Computed values

compound  space group  method  result
lithium titanium bromide (LiTi2Br8)  C2/m, monoclinic  HSE06  magnitude of the largest Ti magnetic moment within atomic spheres 0.83 Bohr magnetons
magnesium protactinium oxide (MgPa4O10)  I4/m, tetragonal  HSE06  magnitude of the largest Pa magnetic moment within atomic spheres 0.62 Bohr magnetons
rubidium cadmium iron chloride (RbCdFe2Cl8)  C2/m, monoclinic  HSE06  magnitude of the largest Fe magnetic moment within atomic spheres 4.06 Bohr magnetons; magnitude of the largest Cl magnetic moment within atomic spheres 0.19 Bohr magnetons
cesium nickel iron chloride (CsNiFe2Cl8)  C2/m, monoclinic  HSE06  magnitude of the largest Fe magnetic moment within atomic spheres 4.05 Bohr magnetons; magnitude of the largest Ni magnetic moment within atomic spheres 1.66 Bohr magnetons; magnitude of the largest Cl magnetic moment within atomic spheres 0.18 Bohr magnetons
Ba4SrSn3O12  Im-3m  HSE06  magnitude of the largest O magnetic moment within atomic spheres 0.40 Bohr magnetons
silver iron oxide (AgFeO4)  P-1, triclinic  HSE06  magnitude of the largest Fe magnetic moment within atomic spheres 3.19 Bohr magnetons; magnitude of the largest O magnetic moment within atomic spheres 0.42 Bohr magnetons; magnitude of the largest Ag magnetic moment within atomic spheres 0.28 Bohr magnetons
Cs2NaCdF6  Fm-3m  HSE06  magnitude of the largest Cd magnetic moment within atomic spheres 0.20 Bohr magnetons; magnitude of the largest F magnetic moment within atomic spheres 0.14 Bohr magnetons
rubidium silver chloride (Rb6AgCl8)  R-3, rhombohedral  HSE06  magnitude of the largest Ag magnetic moment within atomic spheres 0.42 Bohr magnetons
calcium silver fluoride (CaAg6F12)  P-1, triclinic  HSE06  magnitude of the largest Ag magnetic moment within atomic spheres 0.59 Bohr magnetons; magnitude of the largest F magnetic moment within atomic spheres 0.17 Bohr magnetons
K2CaAtO6  Fm-3m, cubic  HSE06  magnitude of the largest O magnetic moment within atomic spheres 0.27 Bohr magnetons
potassium calcium cerium bromide (KCa2CeBr8)  P2/m, monoclinic  HSE06  magnitude of the largest Ce magnetic moment within atomic spheres 0.99 Bohr magnetons
Ag3FeF7  Cmmm  HSE06  magnitude of the largest Fe magnetic moment within atomic spheres 4.24 Bohr magnetons; magnitude of the largest Ag magnetic moment within atomic spheres 0.33 Bohr magnetons; magnitude of the largest F magnetic moment within atomic spheres 0.14 Bohr magnetons
mercury chromium fluoride (HgCrF6)  P-1, triclinic  HSE06  magnitude of the largest Cr magnetic moment within atomic spheres 1.64 Bohr magnetons
CsTeF6  R-3m, rhombohedral  HSE06  magnitude of the largest Te magnetic moment within atomic spheres 0.15 Bohr magnetons; magnitude of the largest F magnetic moment within atomic spheres 0.12 Bohr magnetons
Cu3MgCo4O12  Im-3  HSE06  magnitude of the largest Co magnetic moment within atomic spheres 1.05 Bohr magnetons
silver palladium oxide (AgPd2O4)  C2/m, monoclinic  HSE06  magnitude of the largest Pd magnetic moment within atomic spheres 0.56 Bohr magnetons; magnitude of the largest O magnetic moment within atomic spheres 0.18 Bohr magnetons